Simulation summary

DFT-LDA run on Pt₅Ge₂Si₃ (P2/m), under an applied pressure of 4.5 GPa finished: electronic DOS in a window of about ±0.2 eV centered on the Fermi energy = 0.375 states/eV per atom
PBEsol+SOC run on PuGe₃ (Pm3̄m) (remark: not the ground state; doubtful) finished: electronic DOS in a window of about ±0.2 eV centered on the Fermi energy = 1.331 states/eV per atom
vdW-DF2 run on Pd₆NiAg (P4/mmm), +1% uniaxial strain parallel to [001] finished: electronic DOS in a window of about ±0.2 eV centered on the Fermi energy = 1.454 states/eV per atom, spin polarisation in the vicinity of the Fermi level = -38.64 %, highest spin magnetic moment among all atomic sites = 0.734 μ_B
HSE06 hybrid DFT run on Ta₂W₃Ti₂ (R3̄m) finished: electronic DOS in a window of about ±0.2 eV centered on the Fermi energy = 0.909 states/eV per atom
DFT (PBEsol) run on YV₂Ru₃ (P4/mmm), in the YNb₂Ru₃ lattice finished: electronic DOS in a window of about ±0.2 eV centered on the Fermi energy = 0.995 states/eV per atom
vdW-DF-cx run on KNi₂Se₂ (I4/mmm) finished: electronic DOS in a window of about ±0.2 eV centered on the Fermi energy = 1.117 states/eV per atom
SCAN+rVV10 run on CaLaAuCd (F4̄3m) finished: electronic DOS in a window of about ±0.2 eV centered on the Fermi energy = 0.651 states/eV per atom, Fermi-surface average of vF = 4.786 10⁵ m/s
optB88-vdW run on Zr₅TaSi₄ (P4/m) finished: electronic DOS in a window of about ±0.2 eV centered on the Fermi energy = 0.639 states/eV per atom
BLYP run on TiPtSi₂ (Pmmm), -2% uniaxial strain parallel to [010] finished: electronic DOS in a window of about ±0.2 eV centered on the Fermi energy = 0.550 states/eV per atom, Fermi-surface average of vF = 4.776 10⁵ m/s
DFT (PBEsol) run on InTe (Fm-3m) finished: electronic DOS in a window of about ±0.2 eV centered on the Fermi energy = 0.469 states/eV per atom, Fermi-surface average of vF = 9.923 10⁵ m/s
r2SCAN meta-GGA run on Ti₂PSb (P6₃/mmc), -1% uniaxial strain parallel to [112̄0] finished: electronic DOS in a window of about ±0.2 eV centered on the Fermi energy = 0.354 states/eV per atom, elastic strain energy = 1.003 meV per atom, uniaxial tensile stress (negative in compression) = -1.542 GPa
LDA+U run on Ba₂IrPdO₆ (Fm3̄m) finished: electronic DOS in a window of about ±0.2 eV centered on the Fermi energy = 1.254 states/eV per atom
SCAN run on Al₄N₃As (Cm) finished: electronic DOS in a window of about ±0.2 eV centered on the Fermi energy = 0.030 states/eV per atom
BLYP run on Au6ZnGa (Cmmm), +2.25% shear strain between [010] and [100] finished: electronic DOS in a window of about ±0.2 eV centered on the Fermi energy = 0.287 states/eV per atom
revTPSS run on Si4CN3 (Cmmm) finished: electronic DOS in a window of about ±0.2 eV centered on the Fermi energy = 0.246 states/eV per atom
revTPSS run on Y₂BiO₂ (I4/mmm) finished: electronic DOS in a window of about ±0.2 eV centered on the Fermi energy = 0.121 states/eV per atom